Q: What does r²SCAN give for the (100) surface plane of SrNiSi3 (I4mm, No. 107) (8.3 Å thick film)?
A: The mean distance to the closest neighbouring atom is 2.467 angstrom, the separation of the film's two opposite outermost atomic planes is 6.588 angstrom and the minimum distance between any two atoms is 2.214 angstrom.

Q: What does PBEsol give for the (100) surface of Fe3Ni4Ga (I4/mmm) (7.1 Å film)?
A: The mean distance to the closest neighbouring atom is 2.438 angstrom, the separation of the film's two opposite outermost atomic planes is 5.655 angstrom and the minimum distance between any two atoms is 2.391 angstrom.

Task: estimate the r²SCAN result for the (100) surface plane of WPt2Ni (I4/mmm, No. 139) (3.8 Å thick film).
Answer: mean distance to the closest neighbouring atom 2.522 angstrom, separation of the film's two opposite outermost atomic planes 2.123 angstrom and minimum distance between any two atoms 2.452 angstrom

Task: estimate the r²SCAN result for the (010) surface plane of Mg3Ga2Al (Ibam, No. 72) (7.1 Å thick film).
Answer: mean distance to the closest neighbouring atom 2.809 angstrom, separation of the film's two opposite outermost atomic planes 4.672 angstrom and minimum distance between any two atoms 2.795 angstrom

Q: What does PBEsol give for a (110) surface slab of Sc3BC3 (about 12 Å thick, orientation given in the ordered crystal's axes, with magnesium in place of the outermost scandium)?
A: The mean distance to the closest neighbouring atom is 1.867 angstrom, the height difference Δz between the highest and lowest atoms is 9.631 angstrom and the substituent–host nearest-neighbor distance in the film is 2.110 angstrom.

Q: What does PBEsol give for a (001) surface slab of ScHfAg (~12 Å slab cut parallel to {001} of the tetragonal parent structure, with Y occupying the outermost Sc sites)?
A: The mean distance to the closest neighbouring atom is 2.946 angstrom, the height difference Δz between the highest and lowest atoms is 10.51 angstrom and the substituent–host nearest-neighbor distance in the film is 3.103 angstrom.

Q: What does PBEsol give for a (100) film of Co3Pt2Ni4 (about 11 Å thick (on the ordered crystal's own axes), with Fe for the outermost Ni)?
A: The mean distance to the closest neighbouring atom is 2.445 angstrom, the height difference Δz between the highest and lowest atoms is 10.10 angstrom and the substituent–host nearest-neighbor distance in the film is 2.456 angstrom.

Q: What does PBEsol give for a (110) surface slab of SrCaMgP2 (about 8 Å thick, orientation given in the ordered crystal's axes, with barium in place of the outermost calcium)?
A: The mean distance to the closest neighbouring atom is 2.664 angstrom, the height difference Δz between the highest and lowest atoms is 8.557 angstrom and the substituent–host nearest-neighbor distance in the film is 2.899 angstrom.

Q: What does r²SCAN give for the (0001) surface plane of Pd2Sn4Sb (R-3m, No. 166) (9.5 Å thick film)?
A: The mean distance to the closest neighbouring atom is 2.787 angstrom, the separation of the film's two opposite outermost atomic planes is 7.493 angstrom and the minimum distance between any two atoms is 2.777 angstrom.

Task: estimate the PBEsol result for the (11-20) surface plane of RbGdO2 (R-3m, No. 166) (7.0 Å thick film).
Answer: mean distance to the closest neighbouring atom 2.331 angstrom, separation of the film's two opposite outermost atomic planes 5.804 angstrom and minimum distance between any two atoms 2.123 angstrom

Q: What does r²SCAN give for the (10-10) surface plane of CoNiW2P4 (P-3m1, No. 164) (8.6 Å thick film)?
A: The mean distance to the closest neighbouring atom is 2.283 angstrom, the separation of the film's two opposite outermost atomic planes is 7.802 angstrom and the minimum distance between any two atoms is 2.158 angstrom.

Task: estimate the PBEsol result for the (11-20) surface plane of Co2Ni2InSb (P-6m2, No. 187) (4.2 Å thick film) (remark: not the ground state).
Answer: mean distance to the closest neighbouring atom 2.491 angstrom, separation of the film's two opposite outermost atomic planes 3.261 angstrom and minimum distance between any two atoms 2.449 angstrom

Task: estimate the r²SCAN result for the (110) surface of Ti4RuAg (P4/mmm) (6.4 Å film).
Answer: mean distance to the closest neighbouring atom 2.660 angstrom, separation of the film's two opposite outermost atomic planes 4.269 angstrom and minimum distance between any two atoms 2.562 angstrom

Q: What does PBEsol give for a (11-20) surface slab of YbZnSn (ca. 9 Å thick, outermost tin exchanged for indium)?
A: The mean distance to the closest neighbouring atom is 2.809 angstrom, the height difference Δz between the highest and lowest atoms is 7.374 angstrom and the substituent–host nearest-neighbor distance in the film is 2.728 angstrom.

Task: estimate the r²SCAN result for the (010) surface of AgCu6 (Immm) (5.2 Å film).
Answer: mean distance to the closest neighbouring atom 2.495 angstrom, separation of the film's two opposite outermost atomic planes 3.723 angstrom and minimum distance between any two atoms 2.464 angstrom

Q: What does HSE06 give for a 2D form of InSiTeS2?
A: The mean distance to the closest neighbouring atom is 2.313 angstrom, the height difference Δz between the highest and lowest atoms is 3.928 angstrom, the unit-cell parameter a is 6.435 angstrom, the lattice parameter b is 11.39 angstrom, the average distance from Te to the nearest atom is 2.501 angstrom and the average distance from S to the nearest atom is 2.131 angstrom.